## BaRh2Ge2 (I4/mmm, no. 139)
r2SCAN+SOC results
heat of formation: -0.8 eV atom⁻¹

## Co4Ga3Sn (R-3m), Sb substituting for Sn, 1 in 4
r2SCAN+rVV10 results
remark: doubtful
total magnetic moment per cell: 10.09 μB

## ordered PtS0.5Se1.5, neutral S-on-Se antisite (SSe) (site 6 of 6) in a sheet, 36-atom supercell
BEEF-vdW results
calculated maximum bandgap in the neighbourhood of the Fermi energy: 1.435 eV
calculated energy gap between occupied and unoccupied states: 1.435 eV

## LaPb (I41/amd, no. 141), (001) slab, t_film = 5.5 Å
HSE12 results
remark: doubtful: it includes the strain energy of another functional's geometry
surface energy: 0.5 J/m2

## Fe2PtAl3 (P4/mmm, no. 123)
DFT-PBEsol results
heat of formation: -0.6 eV atom⁻¹

## Ca9In4 (I4/m, no. 87), (101) slab, t_film = 4.9 Å
DFT-HSE06 results
WF: 2.6 eV

## TiFe3C (Pm-3m, no. 221), W-on-Ti substitution (WTi), site fraction 1/8
DFT-PBEsol results
ΔE_sub: 1.4 eV

## RbSnCl3 (Amm2, no. 38)
PET-OMat-S (machine-learned potential) results
remark: doubtful: it relaxed to a cell whose proportions differ from the given one's by over 8%; without LO-TO splitting
highest optical phonon frequency at Γ: 198 cm⁻¹

## CdAlAsSe (R3m, no. 160), (11-20) slab, t_film = 6.2 Å
DFT-r2SCAN results
calculated E_gap: 1.4 eV

## Mg2Pd5P2 (P4/mmm, no. 123)
r2SCAN+SOC results
DOS within ~0.4 eV of E_F: 0.228 states/eV per atom

## Pt2PdNi4 (R3m, no. 160), (11-20) slab, t_film = 6.6 Å
r2SCAN+rVV10 results
DOS within ~0.2 eV of E_F: 0.717 states/eV per atom
spin polarisation of the electronic states near the Fermi level: -51.89 %
largest atomic spin magnetic moment: 1.249 μB

## RuCo2PtAl4, (11-20) slab, around 8 Å thick, {110} surface in the parent cubic setting
DFT-PBEsol results
WF: 4.9 eV

## RbKCaH4 (I4mm, no. 107), (100) slab, t_film = 4.4 Å
PET-OMAD-S (machine-learned potential) results
surface energy: 0.3 J/m2

## Ti4SnSiN2 (P-6m2), C substituting for N, 1 in 8
DFT-PBEsol results
DOS within ~0.4 eV of E_F: 0.541 states/eV per atom

## SnGe2Si9 (R3)
rev-vdW-DF2 results
calculated maximum bandgap in the neighbourhood of the Fermi energy: 0.378 eV
calculated energy gap between occupied and unoccupied states: 0.378 eV

## RuIr3 (P4/mmm), (110) surface, 7.6 Å film
mBEEF results
remark: doubtful: it includes the strain energy of another functional's geometry
surface energy: 3.3 J/m2